Simulation summary

According to DFT (r2SCAN), an In atom (bonded to 6 O at 2.10 to 2.35 Å) in a-InGaZnO₄ cooled at a rate of 3 × 10¹² K/s (melt-quench model no. 8, without defects) (remark: such values missed their lab check, which had only other elements; a learned potential made the glass) has a quadrupole coupling C_Q of ¹¹⁵In of -225 MHz and a field-gradient asymmetry η of 0.30.